Simulation summary

In2YAlN4 (I-42m)
functional: PET-MAD-S 1.6 (machine-learned potential)
remark: without LO-TO splitting
ω_max(Γ): 653 cm⁻¹